Computed values

cubic Sc-Al compound ScAl (Pm-3m, #221), Ti_Al defect | RPBE on r²SCAN geometries (remark: not checked against measurements) | solution energy (against bulk Ti and bulk Al): 0.39 eV
cubic Au-Al compound AuAl2 (Fm-3m, #225), Sn_Al defect | optB86b-vdW on r²SCAN geometries (remark: not checked against measurements) | solution energy (against bulk Sn and bulk Al): 0.92 eV
amorphous Zr2Al2O7 with one added W atom, q = +6 e, Fermi level in mid-gap, arithmetic mean over the global-minimum sites of the cells | PBEsol on r²SCAN geometries (remark: not checked against measurements; a learned potential made the glass) | solution energy (against bulk W): 1.87 eV | solution energy (against a free W atom): -7.28 eV
an extra Sn atom in amorphous Ta3N5, charge +4, Fermi level at mid-gap, mean over cells' lowest sites | DD-PBE0 on r²SCAN geometries (remark: not checked against measurements; a learned potential made the glass) | solution energy (against a free Sn atom): -4.35 eV
NbSi2 (P6222), Os on Nb's site | PBEsol on r²SCAN geometries (remark: not checked against measurements) | solution energy (against bulk Os and bulk Nb): 1.25 eV
tetragonal Ru-Al compound Ru2Al3 (I4/mmm, #139), Ir_Al defect, lowest-energy inequivalent site, rich limits bounded by the elemental phases or spontaneous vacancy formation, competing compounds not considered | PBEsol on r²SCAN geometries (remark: not checked against measurements) | solution energy (Ru-rich, Ir from bulk Ir): 0.84 eV | solution energy (Al-rich, Ir from bulk Ir): 1.96 eV
hexagonal Os (P63/mmc, #194), Au_Os defect | PBEsol on r²SCAN geometries (remark: not checked against measurements) | solution energy (against bulk Au): 2.04 eV
cubic tantalum carbide (TaC) (Fm-3m, #225), Ga_C defect, Δμi ≤ 0 and vacancy E_f ≥ 0 as the only bounds on the rich limits, no limits from other compounds | RPBE on r²SCAN geometries (remark: not checked against measurements) | solution energy (Ta-rich, Ga from bulk Ga): 4.12 eV | solution energy (C-rich, Ga from bulk Ga): 4.54 eV
amorphous Zn2SiO4 with one added Ag atom, q = +2 e, Fermi level in mid-gap, arithmetic mean over the global-minimum sites of the cells | HSE06 on r²SCAN geometries (remark: not checked against measurements; a learned potential made the glass) | solution energy (against a free Ag atom): -0.49 eV
cubic Al (Fm-3m, #225), I_i defect, ground-state configuration, I kicks out Al and occupies its site, 13 Al neighbours, host Al off lattice sites, μ_I from I2(g) | r²SCAN+rVV10 on rescaled r²SCAN geometries (remark: not checked against measurements; the small cell strains the interstitial, raising its energy) | solution energy (without zero-point energy): 6.32 eV | solution energy (with zero-point energy from r2SCAN): 6.34 eV
GeO2 glass, one H2 molecule, lowest-energy site in one cell, centered 3.01 Å from the nearest atom of the pristine glass, shortest contact H–O 2.75 Å | rev-vdW-DF2 on r²SCAN+rVV10 geometries (remark: not checked against measurements; a learned potential made the glass) | solution energy (from the free gas, negative if bound): -0.15 eV
orthorhombic titanium silicide (TiSi) (Pnma, #62), Bi_Ti defect, Δμi ≤ 0 and vacancy E_f ≥ 0 as the only bounds on the rich limits, no limits from other compounds | optB86b-vdW on r²SCAN geometries (remark: not checked against measurements) | solution energy (Ti-rich, Bi from bulk Bi): 5.59 eV | solution energy (Si-rich, Bi from bulk Bi): 4.04 eV
cubic niobium carbide (NbC) (Fm-3m, #225), V_Nb–F complex, F in V_Nb (5 Nb, 7 C nearby), displaced host C, solution energy with vacancy formation, μ_F from F2(g), μ_Nb = elemental Nb | PBEsol on rescaled r²SCAN geometries (remark: not checked against measurements; the defect's cell may have distorted, which slightly raises its energy) | solution energy (without zero-point energy): 2.81 eV | solution energy (with zero-point energy from r2SCAN): 2.83 eV
cubic nickel silicide (NiSi2) (Fm-3m, #225), Be_i defect | r2SCAN (remark: not checked against measurements) | solution energy (against bulk Be): 2.89 eV
amorphous MgAl2O4 with one added Co atom, charge state q = 0, lowest-energy site per supercell, averaged over supercells | DD-PBE0 on r²SCAN geometries (remark: not checked against measurements; a learned potential made the glass) | solution energy (against a free Co atom): -0.30 eV
extra tantalum atom in CH2-bridged organosilicate glass (SiCOH) with a CH2 bridge fraction of 0.25, charge state q = 0, lowest-energy site per supercell, averaged over supercells | DD-PBE0 on r²SCAN geometries (remark: not checked against measurements; the glass is a bond-switching model) | solution energy (against a free Ta atom): -3.47 eV